DFT results

filled skutterudite LaFe4P12, point defect Ni(Fe), 25% Ni
functional: PBEsol
lattice constant a: 7.756 Å
mean distance from the doped site to its 6 nearest neighbours: 2.284 Å
change in volume per atom: 0.499 %

SrSi2 in P-3m1, point defect Sb(Si), 1 in 18
functional: PBEsol
lattice constant a: 4.001 Å
lattice constant c: 5.041 Å
mean distance from the doped site to its 3 nearest neighbours: 2.653 Å
change in volume per atom: 2.389 %

chalcopyrite ZnGeAs2
functional: r2SCAN
lattice constant a: 5.682 Å
lattice constant c: 11.18 Å
measured: a = 5.672, c = 11.153 Å (chalcopyrite, 298 K)

Mo2S3Se in P3m1, point defect P(S) (site 1 of 3), 16.7% P
functional: PBE+D3(BJ)
lattice constant a: 3.186 Å
lattice constant c: 12.00 Å
mean distance from the doped site to its 3 nearest neighbours: 2.425 Å
change in volume per atom: -1.436 %

skutterudite RhSb3
functional: r2SCAN
lattice constant a: 9.309 Å
density: 7.711 g/cm³
mean distance to the nearest neighbour: 2.627 Å
shortest distance between two atoms: 2.627 Å
measured: a = 9.232 Å (skutterudite, 298 K), density = 7.9 g/cm³ (skutterudite, 298 K, X-ray density)

YScInN3 in Imm2
functional: PBE
lattice constant a: 3.345 Å
lattice constant b: 4.746 Å
lattice constant c: 9.936 Å
density: 6.121 g/cm³
mean distance to the nearest neighbour: 2.310 Å
shortest distance between two atoms: 2.268 Å

Y2Sc3InN6 in C2/m
functional: r2SCAN
lattice constant a: 17.08 Å
lattice constant b: 3.308 Å
lattice constant c: 5.742 Å

Sn3Si3C2Ge4 in Pmm2
functional: r2SCAN
lattice constant a: 3.794 Å
lattice constant b: 3.877 Å
lattice constant c: 16.35 Å